Calculated properties

Q: What does PW91 give for Co3Fe2Pt in Pmm2?
A: The magnetization M is 1.77 μ_B/atom.